Simulation summary

According to r2SCAN+SOC, electrons in 6H-CdI2 [P-3m1] has a Seebeck coefficient (1e+18 cm⁻³ doping, 600 K) of -608 μV K⁻¹, a Seebeck coefficient (1e+19 cm⁻³ doping, 600 K) of -411 μV K⁻¹, a Seebeck coefficient (1e+20 cm⁻³ doping, 600 K) of -218 μV K⁻¹ and a Seebeck coefficient (1e+21 cm⁻³ doping, 600 K) of -72 μV K⁻¹. At the r2SCAN+SOC level, holes in zinc-blende magnesium selenide [#216] shows a Seebeck coefficient (1e+18 cm⁻³ doping, 600 K) of 716 μV K⁻¹, a Seebeck coefficient (1e+19 cm⁻³ doping, 600 K) of 518 μV K⁻¹, a Seebeck coefficient (1e+20 cm⁻³ doping, 600 K) of 323 μV K⁻¹ and a Seebeck coefficient (1e+21 cm⁻³ doping, 600 K) of 154 μV K⁻¹. At the HSE06+SOC level, electrons in Y3BiO7 [Cmcm] shows a Seebeck coefficient (1e+18 cm⁻³ doping, 600 K) of -532 μV K⁻¹, a Seebeck coefficient (1e+19 cm⁻³ doping, 600 K) of -336 μV K⁻¹, a Seebeck coefficient (1e+20 cm⁻³ doping, 600 K) of -156 μV K⁻¹ and a Seebeck coefficient (1e+21 cm⁻³ doping, 600 K) of -43 μV K⁻¹. According to r2SCAN+SOC, holes in BaYZn3GaO7 [P63mc] has a Seebeck coefficient (1e+18 cm⁻³ doping, 600 K) of 807 μV K⁻¹, a Seebeck coefficient (1e+19 cm⁻³ doping, 600 K) of 608 μV K⁻¹, a Seebeck coefficient (1e+20 cm⁻³ doping, 600 K) of 410 μV K⁻¹ and a Seebeck coefficient (1e+21 cm⁻³ doping, 600 K) of 211 μV K⁻¹. According to HSE06+SOC, electrons in Ba2ZnS3 [Pnma] has a Seebeck coefficient (1e+18 cm⁻³ doping, 600 K) of -529 μV K⁻¹, a Seebeck coefficient (1e+19 cm⁻³ doping, 600 K) of -332 μV K⁻¹, a Seebeck coefficient (1e+20 cm⁻³ doping, 600 K) of -151 μV K⁻¹ and a Seebeck coefficient (1e+21 cm⁻³ doping, 600 K) of -49 μV K⁻¹. At the r2SCAN+SOC level, holes in NaH [Fm-3m] shows a Seebeck coefficient (1e+18 cm⁻³ doping, 600 K) of 839 μV K⁻¹, a Seebeck coefficient (1e+19 cm⁻³ doping, 600 K) of 641 μV K⁻¹, a Seebeck coefficient (1e+20 cm⁻³ doping, 600 K) of 443 μV K⁻¹ and a Seebeck coefficient (1e+21 cm⁻³ doping, 600 K) of 248 μV K⁻¹. According to r2SCAN+SOC, electrons in the conduction band of lutetium hafnate [#12] has a Seebeck coefficient (1e+18 cm⁻³ doping, 600 K) of -486 μV K⁻¹, a Seebeck coefficient (1e+19 cm⁻³ doping, 600 K) of -291 μV K⁻¹ and a Seebeck coefficient (1e+20 cm⁻³ doping, 600 K) of -118 μV K⁻¹. At the r2SCAN+SOC level, electrons in the conduction band of PbP7 [#14] (remark: The undoped crystal's own electrons and holes change the coefficient by 10 μV/K or more up to 10¹⁹ per cm³ at 900 K, and the second set's often at heavier doping and lower temperature too. Those values hang on the gap, and on giving electrons and holes the same relaxation time. r2SCAN usually makes a gap too narrow. HSE06 gives these bands a gap of 1.21 eV) shows a Seebeck coefficient (1e+18 cm⁻³ doping, 600 K) of -648 μV K⁻¹, a Seebeck coefficient (1e+19 cm⁻³ doping, 600 K) of -451 μV K⁻¹, a Seebeck coefficient (1e+20 cm⁻³ doping, 600 K) of -258 μV K⁻¹ and a Seebeck coefficient (1e+21 cm⁻³ doping, 600 K) of -94 μV K⁻¹. At the HSE06+SOC level, holes in Cu2ZnSiSeS3 [#8] shows a Seebeck coefficient (1e+18 cm⁻³ doping, 600 K) of 676 μV K⁻¹, a Seebeck coefficient (1e+19 cm⁻³ doping, 600 K) of 479 μV K⁻¹, a Seebeck coefficient (1e+20 cm⁻³ doping, 600 K) of 294 μV K⁻¹ and a Seebeck coefficient (1e+21 cm⁻³ doping, 600 K) of 148 μV K⁻¹. At the r2SCAN+SOC level, holes in Sr6TiO8 [#225] shows a Seebeck coefficient (1e+18 cm⁻³ doping, 600 K) of 804 μV K⁻¹, a Seebeck coefficient (1e+19 cm⁻³ doping, 600 K) of 605 μV K⁻¹, a Seebeck coefficient (1e+20 cm⁻³ doping, 600 K) of 407 μV K⁻¹ and a Seebeck coefficient (1e+21 cm⁻³ doping, 600 K) of 212 μV K⁻¹. According to r2SCAN+SOC, electrons in CuP4N7 [Pmn21] has a Seebeck coefficient (1e+18 cm⁻³ doping, 600 K) of -756 μV K⁻¹, a Seebeck coefficient (1e+19 cm⁻³ doping, 600 K) of -557 μV K⁻¹, a Seebeck coefficient (1e+20 cm⁻³ doping, 600 K) of -360 μV K⁻¹ and a Seebeck coefficient (1e+21 cm⁻³ doping, 600 K) of -166 μV K⁻¹. At the r2SCAN+SOC level, electrons in the conduction band of monoclinic yttrium orthoborate shows a Seebeck coefficient (1e+18 cm⁻³ doping, 600 K) of -736 μV K⁻¹, a Seebeck coefficient (1e+19 cm⁻³ doping, 600 K) of -538 μV K⁻¹, a Seebeck coefficient (1e+20 cm⁻³ doping, 600 K) of -341 μV K⁻¹ and a Seebeck coefficient (1e+21 cm⁻³ doping, 600 K) of -155 μV K⁻¹. According to r2SCAN+SOC, holes in monoclinic silver orthovanadate (remark: The undoped crystal's own electrons and holes change the coefficient by 10 μV/K or more up to 10¹⁸ per cm³ at 900 K, and the second set's often at heavier doping and lower temperature too. Those values hang on the gap, and on giving electrons and holes the same relaxation time. r2SCAN usually makes a gap too narrow. HSE06 gives these bands a gap of 2.03 eV) has a Seebeck coefficient (1e+18 cm⁻³ doping, 600 K) of 706 μV K⁻¹, a Seebeck coefficient (1e+19 cm⁻³ doping, 600 K) of 508 μV K⁻¹, a Seebeck coefficient (1e+20 cm⁻³ doping, 600 K) of 312 μV K⁻¹ and a Seebeck coefficient (1e+21 cm⁻³ doping, 600 K) of 128 μV K⁻¹. According to HSE06+SOC, holes in LiAlB14 [#74] has a Seebeck coefficient (1e+18 cm⁻³ doping, 600 K) of 647 μV K⁻¹, a Seebeck coefficient (1e+19 cm⁻³ doping, 600 K) of 451 μV K⁻¹, a Seebeck coefficient (1e+20 cm⁻³ doping, 600 K) of 268 μV K⁻¹ and a Seebeck coefficient (1e+21 cm⁻³ doping, 600 K) of 116 μV K⁻¹. According to r2SCAN+SOC, electrons in the conduction band of wittichenite-type Cu3SbS3 (remark: The undoped crystal's own electrons and holes change the coefficient by 10 μV/K or more up to 10¹⁸ per cm³ at 900 K, and the second set's often at heavier doping and lower temperature too. Those values hang on the gap, and on giving electrons and holes the same relaxation time. r2SCAN usually makes a gap too narrow. HSE06 gives these bands a gap of 1.93 eV) has a Seebeck coefficient (1e+18 cm⁻³ doping, 600 K) of -688 μV K⁻¹, a Seebeck coefficient (1e+19 cm⁻³ doping, 600 K) of -490 μV K⁻¹, a Seebeck coefficient (1e+20 cm⁻³ doping, 600 K) of -294 μV K⁻¹ and a Seebeck coefficient (1e+21 cm⁻³ doping, 600 K) of -112 μV K⁻¹. At the HSE06+SOC level, holes in ZnBeS2 [#26] shows a Seebeck coefficient (1e+18 cm⁻³ doping, 600 K) of 583 μV K⁻¹, a Seebeck coefficient (1e+19 cm⁻³ doping, 600 K) of 386 μV K⁻¹, a Seebeck coefficient (1e+20 cm⁻³ doping, 600 K) of 204 μV K⁻¹ and a Seebeck coefficient (1e+21 cm⁻³ doping, 600 K) of 94 μV K⁻¹. At the r2SCAN+SOC level, electrons in the conduction band of MgS2 [#205] shows a Seebeck coefficient (1e+18 cm⁻³ doping, 600 K) of -756 μV K⁻¹, a Seebeck coefficient (1e+19 cm⁻³ doping, 600 K) of -557 μV K⁻¹, a Seebeck coefficient (1e+20 cm⁻³ doping, 600 K) of -360 μV K⁻¹ and a Seebeck coefficient (1e+21 cm⁻³ doping, 600 K) of -172 μV K⁻¹. According to HSE06+SOC, electrons in NaGaGe2O6 [C2/c] has a Seebeck coefficient (1e+18 cm⁻³ doping, 600 K) of -446 μV K⁻¹, a Seebeck coefficient (1e+19 cm⁻³ doping, 600 K) of -252 μV K⁻¹ and a Seebeck coefficient (1e+20 cm⁻³ doping, 600 K) of -92 μV K⁻¹. According to HSE06+SOC, holes in CsCa(NO2)3 [#146] (remark: The holes are so heavy that they may hop rather than move in bands, which the calculation assumes) has a Seebeck coefficient (1e+18 cm⁻³ doping, 600 K) of 831 μV K⁻¹, a Seebeck coefficient (1e+19 cm⁻³ doping, 600 K) of 633 μV K⁻¹, a Seebeck coefficient (1e+20 cm⁻³ doping, 600 K) of 434 μV K⁻¹ and a Seebeck coefficient (1e+21 cm⁻³ doping, 600 K) of 235 μV K⁻¹. At the HSE06+SOC level, holes in Ag2GaAlS4 [#82] shows a Seebeck coefficient (1e+18 cm⁻³ doping, 600 K) of 770 μV K⁻¹, a Seebeck coefficient (1e+19 cm⁻³ doping, 600 K) of 572 μV K⁻¹, a Seebeck coefficient (1e+20 cm⁻³ doping, 600 K) of 375 μV K⁻¹ and a Seebeck coefficient (1e+21 cm⁻³ doping, 600 K) of 185 μV K⁻¹. According to HSE06+SOC, holes in monoclinic bismuth scandium oxide has a Seebeck coefficient (1e+18 cm⁻³ doping, 600 K) of 754 μV K⁻¹, a Seebeck coefficient (1e+19 cm⁻³ doping, 600 K) of 556 μV K⁻¹, a Seebeck coefficient (1e+20 cm⁻³ doping, 600 K) of 360 μV K⁻¹ and a Seebeck coefficient (1e+21 cm⁻³ doping, 600 K) of 183 μV K⁻¹. According to r2SCAN+SOC, holes in antiperovskite lithium oxide bromide has a Seebeck coefficient (1e+18 cm⁻³ doping, 600 K) of 800 μV K⁻¹, a Seebeck coefficient (1e+19 cm⁻³ doping, 600 K) of 602 μV K⁻¹, a Seebeck coefficient (1e+20 cm⁻³ doping, 600 K) of 405 μV K⁻¹ and a Seebeck coefficient (1e+21 cm⁻³ doping, 600 K) of 219 μV K⁻¹. According to r2SCAN+SOC, holes in Sn2SiF8 [#12] has a Seebeck coefficient (1e+18 cm⁻³ doping, 600 K) of 786 μV K⁻¹, a Seebeck coefficient (1e+19 cm⁻³ doping, 600 K) of 587 μV K⁻¹, a Seebeck coefficient (1e+20 cm⁻³ doping, 600 K) of 388 μV K⁻¹ and a Seebeck coefficient (1e+21 cm⁻³ doping, 600 K) of 188 μV K⁻¹. According to HSE06+SOC, electrons in the conduction band of tungstia [#14] has a Seebeck coefficient (1e+18 cm⁻³ doping, 600 K) of -643 μV K⁻¹, a Seebeck coefficient (1e+19 cm⁻³ doping, 600 K) of -445 μV K⁻¹, a Seebeck coefficient (1e+20 cm⁻³ doping, 600 K) of -249 μV K⁻¹ and a Seebeck coefficient (1e+21 cm⁻³ doping, 600 K) of -77 μV K⁻¹.